{"formula": "gaseous Sn2C6H20O2 in the saturated vapor over solid Sn(Me)3(OH)", "case": "chain structure, space group P21, an ordered model of a disordered crystal", "xc": "PBE0-D4//rev-vdW-DF2", "remark": "the same calculation in rev-vdW-DF2 missed its lab check on differences between like compounds; melting and decomposition are ignored; this method overstates metal-organics' vapor pressures, on average over tenfold", "mole fraction in the saturated vapor at a total pressure of 1 Torr": 4.8e-07}